the reaction CHOH* → COH* + H* on Cu(111)
functional: harmonic transition-state theory on r2SCAN+rVV10//rev-vdW-DF2
remark: the same calculation in rev-vdW-DF2 missed its lab check on barriers
log10 of the rate constant of the forward reaction in s⁻¹ at 200 °C: 7.6
log10 of the rate constant of the forward reaction in s⁻¹ at 300 °C: 8.6
log10 of the rate constant of the forward reaction in s⁻¹ at 400 °C: 9.3
log10 k_b (s⁻¹ per site, unit coverages) at 300 °C: 7.7

dissociation of adsorbed SiH into adsorbed H and Si on Rh(211)
functional: RPBE//rev-vdW-DF2
remark: not checked against measurements
reaction energy for separately adsorbed reactants and products: -0.31 eV

H-terminated Si(100)-(2×1) with one H per dimer atom, reaction Si-H* + SiHCl3 → Si-SiHCl2* + HCl (ligand exchange on a hydrogen-ended surface), 1.18 nm² cell
functional: ωB97M-V//r2SCAN+rVV10 with a CCSD(T) cluster correction
remark: not checked against measurements
activation energy with respect to the adsorbed reactant: 2.14 eV
transition state energy with respect to the isolated reactants: 1.79 eV
reverse barrier from the adsorbed products: 1.45 eV
ΔE‡_overall, largest rise from any state to a subsequent one, desorption step included: 2.14 eV

β-Si3N4, calcium atom occupying a silicon lattice site (Ca_Si), charge -2, no free-carrier scattering, averaged over directions
functional: PBEsol (partly with r2SCAN force constants) + T-matrix and Boltzmann transport
remark: the same calculation in r2SCAN missed its lab check on dopants that give free carriers; the defect's scattering is probably a little low; this method makes the pure crystal's conductivity far too high; a defect's relative effect may be much too large
defect concentration at which κ_latt(300 K) is 10% below its defect-free value: 2.1e+18 per cm³
defect concentration at which κ_latt(300 K) is 50% below its defect-free value: 3e+19 per cm³

HfO2 (amorphous, 6.7 surface OH per nm²), N atom (bonded to 2 N, and to Hf of the surface) of intact adsorbed benzotriazole, coverage 0.84 per nm²
functional: r2SCAN on r2SCAN+rVV10 geometries
remark: one small patch, and a learned potential made the glass
ground-state Bader charge of N: -0.15 e

amorphous InGaZnO4 of low density (4.75 g/cm³), O atom (bonded to 2 In and 1 Ga; 1.81 Å from the defect) at interstitial H (charge -1; as a hydroxyl; nearest metals Ga at 2.4 Å, Ga at 2.5 Å, Zn at 2.5 Å, Zn at 3.2 Å and In at 3.4 Å)
functional: r2SCAN
remark: not checked against measurements; a learned potential made the glass; metals trap two of the electrons, and in HSE06 such forms are almost never as stable as charge +1; includes a lasting rearrangement of the glass; without the cell's charged background, about 0.2 eV higher per unit of positive charge; with the core hole its sign may differ
initial-state contribution to the O 1s binding energy shift from the average over O atoms in the defect-free film: -0.06 eV
O 1s binding energy shift without final-state effects, relative to the same atom in the absence of the defect: 0.14 eV

interstitial O in amorphous Ga2O3, at a site where it rests at charge 0 as a peroxide ion, with O bonded to Ga at 1.86 Å, Ga at 2.16 Å, and O bonded to Ga at 1.90 Å, Ga at 2.16 Å
functional: HISS
remark: a learned potential made the glass; not checked against measurements, and a related check on crystals missed; a single hole may be bound too weakly; one site in one model
(0/-) defect level below the bottom of the conduction band: 0.89 eV
(-/2-) defect level below the bottom of the conduction band: 2.49 eV
(0/-) defect level above the top of the valence band: 3.83 eV
(-/2-) defect level above the top of the valence band: 2.23 eV

SiO2 on Si0.75Ge0.25(110) strained to Si, Si atom (bonded to 1 H at 1.48 Å, 2 Si at 2.34 Å and 1 Ge at 2.35 Å; 0.9 Å into the Si0.75Ge0.25 from the interface) in a stack
functional: HSE06 ΔSCF
remark: atoms' shifts narrowly missed their lab check; one small model of the interface; the frozen core made Si's shifts 12% too large in test molecules
Si 2p core-level shift with respect to the mean binding energy in the Si0.75Ge0.25 interior: -0.24 eV

phenol adsorbed on α-cristobalite SiO2(101) with 2.4 OSiMe3 and 2.4 OH per nm², coverage 0.61 per nm², intact
functional: rev-vdW-DF2//r2SCAN+rVV10
remark: not checked against measurements; distant slab atoms move, so it may depend on the cell's size; one of several forms of this termination
adsorbate binding energy E_b (more negative = stronger binding): -0.85 eV

interface between hcp Ru(0001) and bcc Mo(110), the lowest in energy of 3 small samples, listed from the bottom up, matched at 15:14 surface cells, strained by up to 1.4%, each crystal's close-packed rows turned from the last one's by 11°, with about 50% of the atoms exchanged at random between the two interfacial planes
functional: r2SCAN
remark: the mixing is imposed, and needn't be stable
shortest Ru–Mo bond length at the Ru(bottom)/Mo(top) interface: 2.38 angstrom

CH3NH2* dissociation to CH3NH* + H* at the (110) surface of molybdenum
functional: harmonic transition-state theory on RPBE//rev-vdW-DF2
log10 of the rate constant of the forward reaction in s⁻¹ at 200 °C: 4.7
log10 of the rate constant of the forward reaction in s⁻¹ at 300 °C: 6.1
log10 of the rate constant of the forward reaction in s⁻¹ at 400 °C: 7.1
log10 k_b (s⁻¹ per site, unit coverages) at 300 °C: 0.1
log₁₀ of the surface reaction probability per collision from the gas phase at 300 °C: -5.2

reaction Ru(Me-amd)2(CO)2* → Ru(Me-amd)2(CO)* + CO* on Ru(10-15), Me-amd: N,N'-dimethylacetamidinate
functional: rev-vdW-DF2
remark: this method puts whole depositions too far uphill
reaction energy for separately adsorbed reactants and products: -1.06 eV

the reaction Ta(NH3)I2* → Ta(NH2)I2* + H* on N-terminated ε-TaN(10-11)
functional: optB88-vdW//rev-vdW-DF2
remark: the same calculation in rev-vdW-DF2 missed its lab check; the barrier may be too low, as DFT didn't follow the whole path; the barrier may be far too high, as the path may not begin at the reactant's lowest pose
forward barrier E_a,fwd, referenced to the adsorbed reactant: 1.17 eV

zinc blende GeSi, tungsten atom occupying a germanium lattice site (W_Ge), ordered model, neutral, 2 unpaired electrons, 1e20 defects/cm³
functional: r2SCAN + T-matrix and Boltzmann transport
remark: this method missed its lab check; leaves out scattering by the defect's spin or reorientation; the real, disordered material conducts heat much less well
phonon thermal conductivity k_ph at 300 K for a Casimir length of 20 nm: 7.42 W/(m·K)
phonon thermal conductivity k_ph at 300 K for a Casimir length of 100 nm: 14.4 W/(m·K)
phonon thermal conductivity k_ph at 300 K for a Casimir length of 1000 nm: 23.9 W/(m·K)

corundum (Al2O3), rhodium atom occupying an aluminum lattice site (Rh_Al), net spin 0 μB at charge 0 and 1 μB at charge -1
functional: DD-r2SCAN
remark: from an extrapolated curve; such barriers missed their lab check, and real ones can be far lower
height of the crossing point above the initial-state minimum in the configuration coordinate diagram, electron capture at q = 0: 0.94 eV

M-phase (P21/c) Hf0.5Zr0.5O2 (001) film with 2 layers of metal ions and vacuum on both sides, Hf and Zr in alternate planes, with 2 × (O replaced by 2 F) on each face per 27 Å² cell
functional: one-shot HSE06 on r2SCAN+rVV10 orbitals and geometries
remark: this method missed its lab check; the k-mesh can miss a band edge
ionisation energy from the bulk band edge (face with the higher vacuum level): 10.53 eV
ionization energy from the bulk VBM at the surface with the lower vacuum level: 10.43 eV

gaseous SOCl2, name: thionyl chloride
functional: ωB97M-V//ωB97X-D3(BJ)
O 2p contribution to the hole orbital after ionisation without geometry relaxation: 38 %
Cl 3p contribution to the hole orbital after ionisation without geometry relaxation: 35 %
S 3p contribution to the hole orbital after ionisation without geometry relaxation: 14 %
S 3s contribution to the hole orbital after ionisation without geometry relaxation: 10 %
root-mean-square radius of the orbital emptied on vertical ionisation: 1.8 angstrom

trivalent silicon defect bonded to three oxygen atoms near the interface of SiO2 on the polar faces of 4H-SiC, 4.6 Å into the amorphous SiO2 from interface 1, the Si face, (0001), of 4H-SiC against SiO2, total charge 0, reaction: Si-H + NH3 → Si-NH2 + H2
functional: r2SCAN + transition-state theory with a kT/h prefactor
remark: one path at one site in one model; an end point may not be fully relaxed; not checked against measurements
log10 k_−1 (k_−1 in s⁻¹, reverse step, ZPE-corrected) at 125 °C: -17.9
log10 k_−1 (k_−1 in s⁻¹, reverse step, ZPE-corrected) at 400 °C: -5.1

amorphous In-Ga mixed oxide with a molar In-to-Ga ratio of 3:1, O atom (of a hydroxyl; neighbours In at 2.14 Å (which has 6 O), In at 2.31 Å (6 O); H at 0.968 Å; 0.97 Å from the defect) at interstitial H (charge -1; as a hydroxyl; nearest metals In at 2.6 Å, Ga at 2.8 Å, Ga at 2.8 Å, In at 2.9 Å and Ga at 3.0 Å)
functional: r2SCAN ΔSCF
remark: a learned potential made the glass; it may ionize in a larger cell; metals trap two of the electrons, and in HSE06 such forms are almost never as stable as charge +1; without the cell's charged background, about 0.2 eV higher per unit of positive charge
E_B(O 1s) − ⟨E_B(O 1s, defect-free film)⟩: 1.13 eV

amorphous Y2Si2O7, reaction Si-O + H2O → Si-OH + H-O of one molecule with one Si-O bond, at one 1.57 Å bond picked for a low transition state, with the attacked Si bonded to 4 O, and the leaving O to 1 Si and 1 Y at an angle of 139° to the bond, with the molecule beside it, before it reacts
functional: r2SCAN+rVV10
remark: a learned potential made the glass; other bonds change too
Si···O separation of the attacked centre and the leaving atom: 1.57 angstrom
interatomic distance from the attacked Si center to the O of the reacting molecule: 3.35 angstrom
distance d(O–H) between the molecule's O and the H being transferred: 1.02 angstrom
distance d(O–H) between the leaving and transferred atoms: 3.37 angstrom

W (110), bare, reaction HfCp(NMe2)3 → Hf(C5H5)(NMe2)2* + NMe2* (HfCp(NMe2)3 = (cyclopentadienyl)tris(dimethylamido)hafnium) at a full inhibitor layer of butylphosphonic acid (bound by BuPO3H2 → PC4H10O3* + ½ H2; 5.4 per nm²), less one molecule per cell,, 1.48 nm² cell, gas at 10 Pa
functional: transition-state theory on optB88-vdW//r2SCAN+rVV10
remark: not checked against measurements; a surface atom is drawn up, over an unknown barrier; from a constrained structure, not a true saddle; the final products' energy is unknown; the inhibitors move aside, over an unknown barrier; the reference layer relaxed to a lower form; with estimated vibrations
log10(net TOF / s⁻¹) at 150 °C, without competing reactions: -108.9
log10(net TOF / s⁻¹) at 250 °C, without competing reactions: -89.4
log10(net TOF / s⁻¹) at 350 °C, without competing reactions: -76.2

Fe–Ir pair (neutral atoms, isolated), lowest electronic state found, the interaction energy over the bare nuclei's repulsion
functional: scalar-relativistic r2SCAN
remark: not checked against measurements
screening function at an interatomic distance of 0.7 Å: 0.0174
screening function at an interatomic distance of 0.8 Å: 0.0112
screening function at an interatomic distance of 0.9 Å: 0.00727

the gas-phase dissociative electron attachment e⁻ + CF3CH2CHF2 → CHF2CH2⁻ (as loosely held pieces) + CF3, parent molecule: 1,1,1,3,3-pentafluoropropane
functional: B2GP-PLYP-D3(BJ)//ωB97X-D3(BJ)
remark: not checked against measurements
thermodynamic energy threshold E_thr at 0 K: 2.22 eV

polar Pca2₁ phase of Hf0.25Zr0.75O2 with 12.5 cat.% Gd and compensating vacancies on 3.12% of O sites, stress-free, one quasi-random Zr21Hf7Gd4O62 cell
functional: r2SCAN
remark: the polar phase is strongly distorted; a more distorted form of the stress-free polar phase is lower; linear only in small fields
mean static dielectric constant at fixed strain: 29.9
long-axis (a) static dielectric constant, strain-clamped: 22.4
ε_b at fixed strain (static): 32.5
clamped static relative permittivity along the polar axis c: 34.9